Simulation summary

r2SCAN+rVV10 predicts that Cu4In9La11 (Cmmm, #65) has a computed bandgap of 0.00 eV.
r2SCAN+D4 gives Li4P2Y (R-3m, #166) an enthalpy of formation of -0.96 eV atom⁻¹.
DFT-r2SCAN predicts that B2CrRh2Ti (P-62m, #189) has a crystal density of 8.15 g/cm^3, a decomposition energy ΔEd (compound minus competing phases) of 69 meV per atom, a cohesive energy (E_coh) of 5.86 eV atom⁻¹ and a total DOS at the Fermi energy of 0.39 per eV per atom.
DFT-HSE06 gives β-HfMo2O8 a computed Eg (direct) of 4.46 eV.
AMSET without the carriers' screening of phonons (r2SCAN's bands fitted to HSE06's, with spin-orbit coupling) gives Na2ZnSiTe4 (I-42m) a μp at 900 K from AMSET of 5 cm²/(V s), a p-type PF_max (AMSET, 900 K) of 10.6 μW/(cm K²), a S (AMSET, p = 10¹⁹ cm⁻³, T = 900 K) of 502 uV/K, a ZT_max (p-type, T = 900 K, κph assumed) of 0.68, an AMSET hole mobility along the second-best axis at 900 K of 5 cm²/(V s) and a Fröhlich scattering rate for holes in the pristine material at 900 K of 408.0 per ps.
strained cells' stresses (r2SCAN) predicts that As2CuGa3Te2 (P-4m2, #115) has a longitudinal modulus used as AMSET input of 110 GPa.
DFT-r2SCAN predicts that Cd2MnTe3 (P3m1, #156) has a K0 of 40 GPa.
r2SCAN+rVV10 predicts that NbRuSb half-Heusler has a highest Γ-point phonon frequency without LO–TO splitting of 233 cm^-1, a phonon frequency ω of the strongest Raman-active mode with 120 < ω < 400 cm⁻¹ of 191 cm^-1, a differential Raman cross-section per unit volume of the most intense peak between 120 and 400 cm⁻¹ of 9658.5 10⁻⁹ per cm and steradian, an integrated intensity of the strongest Raman peak between 120 and 400 cm⁻¹ relative to the whole spectrum of 78 % and a differential Raman cross-section per unit volume summed over all non-LO lines between 120 and 400 cm⁻¹ of 12354.7 10⁻⁹ per cm and steradian.
DFT-PBEsol gives Ga3OTi5 (P63/mcm, #193) an average volume per atom of 14.1 Å³/atom.
AMSET without the carriers' screening of phonons (r2SCAN's bands fitted to HSE06's, with spin-orbit coupling) predicts that Sr2GeO4 (P21/c) has an AMSET electron drift mobility at T = 900 K of 6 cm²/(V s), an AMSET-calculated power factor (PF) at 900 K, maximised over electron concentration of 1.8 μW/(cm K²), a Seebeck coefficient calculated with AMSET at 900 K and an electron concentration of 10¹⁹ cm⁻³ of -313 uV/K, a maximum figure of merit zT under electron doping at 900 K using an assumed lattice thermal conductivity of 0.14, an AMSET electron mobility along the second-best axis at 900 K of 6 cm²/(V s) and a Fröhlich scattering rate for electrons in the pristine material at 900 K of 693.5 per ps.
HSE06, with r2SCAN's spin-orbit correction gives Ga2GeN4Zn (I-42m, #121) a computed absorber energy bandgap (Eg) in the photodiode of 2.99 eV.
DFT-r2SCAN gives GeMn2Ni5 (Pbam, #55) an average interband ε2 from 800 to 2500 nm of 39.7, an average 700–1350 nm optical absorption per particle volume for a small spherical nanoparticle in water of 4.8 μm² per μm³ and an average 400–700 nm optical absorption per particle volume for a small spherical nanoparticle in water of 13.7 μm² per μm³.
phonons at Γ and the response to a field (r2SCAN+rVV10) predicts that ordered GeTe0.5Se0.5 (R3m, #160) (temperature: 900, bands: hse06, carriers: electrons, doping: 19) has a static dielectric constant used in AMSET of 72.6 and a ħω_po of 21 meV.
r2SCAN+U gives As2Mn3O8 (I-4, #82) a K0 of 111 GPa.
r2SCAN, of the electrons alone, at long wavelengths gives TlIn2GaTe4 (I222) a birefringence Δn of 0.189 and an optical refractive index of 3.448.
DFT-r2SCAN predicts that MgPtSr (Pnma, #62) has an average volume per atom of 24.0 Å³/atom.